Computed values

r2SCAN shifted to the HSE06 gap predicts that Li3Ca2TaO6 (C2/m, No. 12) has a refractive index (589 nm, nearly ⊥ ab plane) of 1.84, a refractive index at 589 nm in a direction 4° from the a axis of 1.89 and a refractive index along the b axis at 589 nm of 1.90.
r2SCAN+rVV10 shifted to the HSE06 gap gives N2S4O2 (P-1, No. 2) a refractive index at 589 nm in a direction 9° from the a axis of 1.80, a n (λ = 589 nm, E at 49° to c) of 1.94 and a n(589 nm) at 31° from the b axis of 2.77.